Computed values

When an O atom (bonded to 2 Ga and 1 Zn; 3.93 Å from the defect) at interstitial H (charge +1; as a hydroxyl; nearest metals Ga at 2.2 Å, Zn at 2.4 Å, Ga at 2.7 Å, In at 2.8 Å and In at 2.9 Å) in amorphous In-Ga-Zn oxide (In:Ga:Zn = 1:4:1) is calculated with HSE06 on r2SCAN geometries (remark: such values missed their lab check; a learned potential made the glass), the C_Q(¹⁷O) is 5.24 MHz.

When an O atom (bonded to 2 In and 2 Zn; 3.89 Å from the defect) at an O vacancy (charge 0; the missing O was bonded to 3 In and 1 Zn; nearest metals In at 1.6 Å, In at 2.1 Å, In at 2.4 Å, Zn at 2.7 Å and In at 3.7 Å) in amorphous oxide of In and Zn in the atomic ratio 2:1 is calculated with DFT (r2SCAN) (remark: such values missed their lab check; a learned potential made the glass; it may ionize in a larger cell), the C_Q(¹⁷O) is -1.05 MHz and the electric field gradient asymmetry parameter is 0.52.

When an O atom (bonded to 3 Ga; 3.43 Å from the defect) at an O vacancy with one H 4.1 Å away (charge +1; as H on metal; the missing O was bonded to 3 Ga; the metals nearest to the vacant site are Ga at 2.2 Å, Ga at 2.6 Å, Ga at 2.9 Å, Ga at 3.1 Å and Ga at 3.1 Å) in amorphous oxide of In and Ga in the atomic ratio 1:5 is calculated with LAK on r2SCAN geometries (remark: such values missed their lab check; a learned potential made the glass), the C_Q(¹⁷O) is 5.25 MHz.

When an O atom (bonded to 3 Ga; 2.72 Å from the defect) at an O vacancy holding one H (charge +1; as H on metal; the missing O was bonded to 3 Ga; nearest metals Ga at 1.7 Å, Ga at 2.7 Å, Ga at 2.8 Å, Ga at 3.1 Å and Ga at 3.4 Å) in amorphous Ga-Zn oxide (Ga:Zn = 5:1) is calculated with HSE06 on r2SCAN geometries (remark: such values missed their lab check; a learned potential made the glass), the C_Q(¹⁷O) is 5.33 MHz.

When an O atom (neighbours Ga at 1.83 Å (which has 4 O), Ga at 1.92 Å (4 O), Ga at 1.98 Å (5 O); 1.82 Å from the defect) at an O vacancy (charge +2; the missing O was bonded to 3 Ga; nearest metals Ga at 2.0 Å, Ga at 2.2 Å, Ga at 2.6 Å, Ga at 3.1 Å and Ga at 3.4 Å) in non-crystalline Ga$_{2}$O$_{3}$ is calculated with LAK on r2SCAN geometries (remark: such values missed their lab check; a learned potential made the glass), the C_Q(¹⁷O) is 6.15 MHz and the electric field gradient asymmetry parameter is 0.10.

When an O atom (bonded to 1 In and 3 Zn; 3.20 Å from the defect) at an O vacancy holding two H (charge 0; as two H on metals; the missing O was bonded to 2 In and 2 Zn; nearest metals Zn at 1.9 Å, In at 2.2 Å, In at 2.5 Å, Zn at 2.7 Å and Zn at 3.6 Å) in amorphous oxide of In and Zn in the atomic ratio 1:5 is calculated with DFT (r2SCAN) (remark: such values missed their lab check; a learned potential made the glass; the sign means little, as η is near 1), the C_Q(¹⁷O) is -1.58 MHz and the electric field gradient asymmetry parameter is 0.94.

We ran DFT (r2SCAN) on an O atom (bonded to 4 Zn; 3.63 Å from the defect) at interstitial H (charge -1; as a hydroxyl; nearest metals Ga at 2.4 Å, Ga at 2.6 Å, Zn at 2.6 Å, Zn at 2.8 Å and Zn at 3.0 Å) in amorphous Ga-Zn oxide (Ga:Zn = 1:2) (remark: such values missed their lab check; a learned potential made the glass; metals trap two of the electrons, and in HSE06 such forms are almost never as stable as charge +1) and found that its C_Q(¹⁷O) is -1.43 MHz and its electric field gradient asymmetry parameter is 0.59.

We ran r2SCAN with semicore states on an O atom (bonded to 3 Ga at 1.86 to 2.09 Å) in amorphous In-Ga-Zn-O (In:Ga:Zn = 2:3:1) (quenched, defect-free, sample ID 7) (remark: such values missed their lab check; a learned potential made the glass) and found that its C_Q(¹⁷O) is 4.21 MHz.

We ran LAK on r2SCAN geometries on an O atom (bonded to 3 Ga; 2.53 Å from the defect) at interstitial H (charge -1; as a hydroxyl; nearest metals Ga at 2.4 Å, Ga at 2.4 Å, Ga at 2.6 Å, Ga at 2.9 Å and Ga at 3.0 Å) in amorphous oxide of Ga and Zn in the atomic ratio 2:1 (remark: such values missed their lab check; a learned potential made the glass; metals trap two of the electrons; includes a lasting rearrangement of the glass) and found that its C_Q(¹⁷O) is 5.41 MHz.

We ran HSE06 on r2SCAN geometries on an O atom (bonded to 1 In, 1 Ga and 2 Zn; 2.81 Å from the defect) at two interstitial H from a split H2 (charge 0; as one H on metal and a hydroxyl; the metals nearest to either H are Zn at 1.7 Å, In at 2.1 Å, Zn at 2.5 Å, Zn at 2.5 Å and In at 2.7 Å) in a-InGaZnO$_{4}$ model prepared by cooling at 270 K/ps (remark: such values missed their lab check; a learned potential made the glass) and found that its C_Q(¹⁷O) is 5.82 MHz.

We ran HSE06 on r2SCAN geometries on an O atom (bonded to 1 In, 1 Ga and 1 Zn; 3.14 Å from the defect) at an O vacancy (charge +2; the missing O was bonded to 2 In and 1 Ga; nearest metals Ga at 1.8 Å, In at 2.4 Å, In at 2.6 Å, Zn at 3.2 Å and In at 3.5 Å) in amorphous In-Ga-Zn-O (In:Ga:Zn = 5:1:6) (remark: such values missed their lab check; a learned potential made the glass) and found that its C_Q(¹⁷O) is 4.69 MHz.

We ran DFT (r2SCAN) on an O atom (bonded to 2 In and 2 Zn; 3.48 Å from the defect) at interstitial H (charge -1; as a hydroxyl; nearest metals Zn at 2.3 Å, In at 2.6 Å, Ga at 2.8 Å, In at 2.9 Å and Zn at 3.0 Å) in amorphous In-Ga-Zn-O (In:Ga:Zn = 5:1:3) (remark: such values missed their lab check; a learned potential made the glass; it may ionize in a larger cell; metals trap two of the electrons, and in HSE06 such forms are almost never as stable as charge +1) and found that its C_Q(¹⁷O) is 4.03 MHz and its electric field gradient asymmetry parameter is 0.33.

When an O atom (bonded to 2 Ga and 1 Zn at 1.83 to 1.90 Å) in amorphous In-Ga-Zn-O (In:Ga:Zn = 1:2:1) (quenched, defect-free, sample ID 7) is calculated with LAK on r2SCAN geometries (remark: such values missed their lab check; a learned potential made the glass), the C_Q(¹⁷O) is 5.52 MHz.

We ran LAK on r2SCAN geometries on an O atom (bonded to 2 In, 1 Ga and 1 Zn; to 2 Ga and 1 Zn without the defect; 2.53 Å from the defect) at interstitial H (charge -1; as H on metal; nearest metals Ga at 1.6 Å, Zn at 1.8 Å, Ga at 3.1 Å, In at 3.2 Å and Ga at 3.3 Å) in amorphous In-Ga-Zn-O (In:Ga:Zn = 1:3:2) (remark: such values missed their lab check; a learned potential made the glass; usually not the lowest form at this charge) and found that its C_Q(¹⁷O) is 2.57 MHz.

We ran DFT (r2SCAN) on an O atom (bonded to 2 In, 1 Ga and 1 Zn; 3.85 Å from the defect) at interstitial H (charge -1; as H on metal; nearest metals Zn at 1.6 Å, Zn at 1.8 Å, Ga at 2.5 Å, Zn at 3.1 Å and In at 3.2 Å) in amorphous In-Ga-Zn-O (In:Ga:Zn = 1:3:6) (remark: such values missed their lab check; a learned potential made the glass; usually not the lowest form at this charge) and found that its C_Q(¹⁷O) is 2.49 MHz and its electric field gradient asymmetry parameter is 0.22.

When an O atom (bonded to 3 In and 1 Zn; 2.92 Å from the defect) at an O vacancy holding one H (charge -1; as H on metal; the missing O was bonded to 3 In; nearest metals In at 2.1 Å, In at 2.6 Å, In at 2.6 Å, Ga at 2.6 Å and Ga at 3.1 Å) in amorphous In-Ga-Zn-O (In:Ga:Zn = 2:1:3) is calculated with DFT (r2SCAN) (remark: such values missed their lab check; a learned potential made the glass; the structure isn't a minimum in HSE06; it may ionize in a larger cell; metals trap two of the electrons, and in HSE06 such forms are almost never as stable as charge +1), the C_Q(¹⁷O) is 2.86 MHz and the electric field gradient asymmetry parameter is 0.35.